Within r2SCAN+rVV10, trigonal CaZn2F6 in #162 is found to have a bulk modulus B_0 of 87 GPa.